Computed values

crystal, case, method, remark, "Ec (intrinsic, max. path slope, forward) [MV/cm]", "intrinsic coercive field for backward switching, from the steepest slope of the energy path [MV/cm]"
"HfO2 (polar orthorhombic, Pca2_1) co-doped with Al on 6.25% and Gd on 6.25% of cation sites, with charge-compensating vacancies on 3.12% of the O sublattice", "fully relaxed at zero stress, one Hf28Al2Gd2O62 special quasirandom structure, uniform switching path that exchanges the polar and spacer layers", DFT (r2SCAN), the same calculation in r2SCAN+rVV10 missed its lab check; the polar phase is strongly distorted; real films switch at far lower fields, 9.2, 4.1
"HfO2:(Sc,Mo) in the polar Pca2₁ phase, on 12.5% and 6.25% of cation sites respectively", "zero stress, single Hf26Sc4Mo2O64 SQS, homogeneous polarization switching via Pbcm, O ions crossing the cation planes", DFT (LDA), the same calculation in r2SCAN+rVV10 missed its lab check; real films switch at far lower fields, 19.8, 20.7
"Pca2₁ Hf0.5Zr0.5O2 with 6.25% Er on cation sites, compensated by vacancies on 1.56% of O sites", "film orientation (001), biaxial strain 0%, one Hf15Zr15Er2O63 SQS, switching path: uniform, via Pbcm, oxygen through the cation planes", DFT (LDA), the same calculation in r2SCAN+rVV10 missed its lab check; real films switch at far lower fields, 18.3, 17.1
"Pca2₁ HfO2 with 12.5% Sc on cation sites, compensated by vacancies on 3.12% of O sites", "film orientation (001), biaxial strain 0%, one Hf28Sc4O62 SQS, switching path: uniform, via Pbcm, oxygen through the cation planes", DFT (r2SCAN), the same calculation in r2SCAN+rVV10 missed its lab check; real films switch at far lower fields, 16.9, 16.7